DFT results

| Compound | Symmetry | System | Functional | Result |
|---|---|---|---|---|
| 4H-SiC | P63mc | F on C's site next to P on Si's site, 4H polytype, charge +1, spin 1/2, on the hexagonal site of Si and the quasi-cubic site of C, about C1 symmetry, nucleus: C with 4 Si at 1.88 to 1.89 Å, 1.88 Å from the atom with the most spin | HSE06 | ¹³C Fermi contact term a 8.75 MHz; b(¹³C) (where A∥ = a + 2b) 3.29 MHz; net spin within the atom's Voronoi cell 0.037 electrons; s-projected spin magnetization within the atom's PAW sphere 0.001 electrons; net p-electron spin within the atom's projector augmented-wave sphere 0.010 electrons |
| cubic diamond (C) | - | Mg_C center, charge -1, spin 1/2, about C3v symmetry, nucleus: C with 3 C at 1.48 to 1.49 Å and 1 Mg at 1.83 Å, 3.03 Å from the atom with the most spin, mean of 3 alike | DD-PBE0 on HSE06 geometries | ¹³C Fermi contact term a 6.12 MHz; b(¹³C) (where A∥ = a + 2b) 5.93 MHz; net spin within the atom's Voronoi cell 0.044 electrons |